Computed values

With mBEEF, we obtain for rhombohedral Ga4CdP4Se (space group R3m, #160) a calculated Eg^dir of 1.748 eV.

With r²SCAN+rVV10, we obtain for Co2NiSi3P6 (space group C2) an atomic volume of 16.4 Å^3/atom.